DFT results

* Cd3HgSeSTe2 (space group P3m1): MACE-MPA-0 (machine-learned potential) E_form -0.45 eV atom⁻¹
* rhombohedral zirconium rhodium aluminum antimonide (Zr₂Rh₄AlSb) (space group R3̄m): DFT (LDA) (remark: doubtful: it includes the strain energy of another functional's geometry) E_form -0.84 eV atom⁻¹
* tetragonal Fe₄Ni intermetallic (space group I4/mmm): DFT-PBE magnetization M 2.07 μ_B/atom; vs measured: Fe0.8Ni0.2 (alloy): saturation moment per atom 2.22 μB
* rhombohedral Sb₃Al₄P₄As₃ (space group R3m): MACE-MPA-0 (machine-learned potential) E_form -0.18 eV atom⁻¹
* tetragonal Al₃In intermetallic (space group I4/mmm), (001)-plane biaxial strain: -2%: DFT (LDA) DOS within ~0.2 eV of EF 0.418 states/eV per atom
* SrZrPd2P2 (space group R3m): PET-OMat-S (machine-learned potential) cell volume per atom 21.3 Å^3/atom
* cubic magnesium rhenium nitride (Mg₄ReN₄) (space group P4̄3m): MACE-MPA-0 (machine-learned potential) bulk modulus 87 GPa
* tetragonal barium strontium niobium oxide (BaSrNb₂O₆) (space group P4/mmm): DFT-PBE unit-cell parameter a 4.097 angstrom, c 8.169 angstrom, ρ_calc 6.135 g/cc, ⟨dNN⟩ 2.206 angstrom, minimum first-shell coordination distance d_min of O 2.013 angstrom, largest O–ligand distance in the first coordination shell 2.071 angstrom